DFT (PBEsol) run on rhombohedral InAl4P3As2 (R3m) finished: static εr = 11.5
r2SCAN meta-GGA run on tetragonal LiAgIn2Te4 (I-4) (remark: doubtful) finished: static εr = 10.3